First-principles data

[rev-vdW-DF2] the reaction SiOC(CF3)(CHC(CF3)(O))* → hfac* + Si* on Rh(100), hfac: hexafluoroacetylacetonate (remark: this method missed its lab check; the barrier may be too low, as DFT didn't follow the whole path): transition-state energy relative to the adsorbed reactant = 0.48 eV
[r2SCAN] a-In-Zn-O (cation ratio In:Zn = 1:2), In atom (bonded to 6 O; 2.82 Å from the defect) at interstitial H (charge -1; as a hydroxyl; nearest metals Zn at 2.3 Å, Zn at 2.4 Å, In at 2.8 Å, Zn at 3.0 Å and In at 3.0 Å) (remark: such values missed their lab check, which had only other elements; a learned potential made the glass; it may ionize in a larger cell; metals trap two of the electrons, and in HSE06 such forms are almost never as stable as charge +1): ¹¹⁵In quadrupolar coupling constant C_Q = 188 MHz, EFG asymmetry parameter η = 0.84
[rev-vdW-DF2//r²SCAN+rVV10] fluorinated α-Al2O3(0001) (5.1 nm⁻² terminal F, 5.1 nm⁻² bridging F) with adsorbed BCl3, coverage 0.73 per nm², reacted: split into BCl2 (on F) and Cl (on Al), 1 B-Cl bond opened (remark: not checked against measurements; other products may be lower): reactive adsorption energy relative to the gas-phase molecule (negative = exothermic) = -0.71 eV
[transition-state theory on HSE06-D3(BJ)//r²SCAN+rVV10 with a CCSD(T) cluster correction] amorphous SiO2 with 4.1 F per nm², etch step (*O)SiF3 + HCl(g) → *OH + SiClF3(g) (HCl breaking the last Si-O back bond; once the site has reacted with 2 HF), at the Si that starts bonded to F at 1.56, F at 1.57, F at 1.57 and O at 1.60 Å, whose 1.60 Å bond breaks, 1.45 nm² cell (remark: r2SCAN+rVV10 missed its lab check on barriers; one patch of a glass that a learned potential made; one site of one small amorphous model; the surface is metastable, as it has a lower form): log base 10 of the number of barrier crossings per second per open site from the gas at 25 °C and 1 Torr = -23.3, log base 10 of the number of barrier crossings per second per open site from the gas at 250 °C and 1 Torr = -12.5, log base 10 of the number of barrier crossings per second per open site from the gas at 600 °C and 1 Torr = -6.6, log₁₀ of the surface reaction rate constant k (s⁻¹) from the adsorbed state at 25 °C = -16.1, log₁₀ of the surface reaction rate constant k (s⁻¹) from the adsorbed state at 250 °C = -4.1